DFT results

formula & space group & theory & remark & formation energy from the elements [eV per atom] \\
\hline
Sn3AlNiCe & Cmcm, #63 & MS1 & doubtful: it includes the strain energy of another functional's geometry & -0.43 \\
ReNbZr2S8 & Imm2, #44 & HSE06+D3(BJ) & - & -1.30 \\
W3Ta2Nb3 & Immm, #71 & PBEsol & - & -0.04 \\
Ta5HfSi4 & P4/m, #83 & HSE06 & doubtful: it includes the strain energy of another functional's geometry & -0.70 \\
Zn2SnPb2Se5 & I4mm, #107 & HSE06 & doubtful: it includes the strain energy of another functional's geometry & -0.45 \\
Pt2MnTa & I4/mmm, #139 & LDA & - & -0.51 \\
Sn2HfGeO8 & Cmmm, #65 & PBEsol & - & -2.20 \\
MoVB2 & Amm2, #38 & RPA@r²SCAN & - & -0.69 \\
Zr8C4N & P-4m2, #115 & r2SCAN & - & -0.98 \\
Ge3Sn2Se5 & I4/mmm & PET-OMat-S (machine-learned potential) & - & -0.28 \\
AgCu7 & Fm-3m, #225 & PBEsol & - & 0.06 \\
FeV4Te4 & I4/m, #87 & PET-OMat-S (machine-learned potential) & - & -0.29 \\
TiBiO3 & P63/mmc, #194 & MS-PBEl & doubtful: it includes the strain energy of another functional's geometry & -1.82 \\
TiHfSiGe & P21/m, #11 & PBEsol & - & -0.77 \\
AuSrO2 & C2/m, #12 & HSE06 & - & -1.53 \\
FeMo4Nb5 & P4/mmm, #123 & MS-PBEl & doubtful: it includes the strain energy of another functional's geometry & -0.10 \\
Rh8Mo & I4/mmm, #139 & PBEsol & - & -0.13 \\
Co2Ag3Ni3 & Amm2 & SCAN+rVV10 & doubtful: it includes the strain energy of another functional's geometry & 0.23 \\
GeSn6C & Amm2, #38 & PBEsol & - & 0.42 \\
Pb2AlCo2 & P-3m1, #164 & r²SCAN+rVV10 & - & 0.24 \\
Y2Sb & P4/nmm, #129 & HSE06 & - & -0.99 \\
Tl2Fe3Ti & P4/mmm, #123 & BLYP & doubtful: it includes the strain energy of another functional's geometry & 0.45 \\
Fe2CsSb2 & I4/mmm, #139 & PBEsol & - & -0.06 \\
Al2GaInBP5 & Cm, #8 & PBEsol & - & -0.31 \\